DFT results

r2SCAN+rVV10 run on BaNi2Sn2 in C2/m finished: bulk modulus = 56 GPa
the study of a defect (r2SCAN, against HSE06's band edges) run on wurtzite-derived Mg2N3P, Cu_Mg center finished: defect's formation energy in mid-gap, under the growth that favours it = 1.37 eV
r²SCAN run on Sn4Zr5 in P63/mcm, (0001) facet finished: work function = 3.72 eV
r2SCAN+rVV10 run on NSc4 in C2/c finished: net magnetic moment = 0.00 μB/atom
the study of doping limits (r2SCAN, against HSE06's band edges) run on Ba3O4Sr in Pm-3m finished: n-type doping limit below the conduction-band bottom = 0.33 eV, p-type doping limit above the valence-band top = 0.34 eV
r2SCAN+rVV10 run on Ag2MgSnS4 in I-42m finished: formation energy = -0.64 eV/atom
r²SCAN run on CuHfSe3Tl in Cmcm finished: volume = 23.9 Å³/atom
r²SCAN run on Pd7Ti3 in C2/m (remark: the magnetic order is undecided) finished: largest atomic moment = 0.34 μB, magnetisation = 0.00 T, size of the spin polarisation at Fermi level = 0.00 %, lead of parallel spins over the best other order = 0.0 meV per magnetic atom
RPBE run on As2CoZr6 in P-62m finished: adsorption energy of H by RPBE = -1.14 eV
r²SCAN run on N16TiY7Zr8 in P-1 finished: bulk modulus = 214 GPa
r2SCANh run on CuS32Y16Zn7 in P-43m (remark: the magnetic order is undecided) finished: largest atomic moment = 0.53 μB, magnetisation = 0.01 T
r²SCAN run on clinoenstatite-type GeMgO3 finished: formation energy = -2.35 eV/atom; vs lab value: GeMgO3 (phase not stated): formation enthalpy -1208.3 kJ/mol (298 K)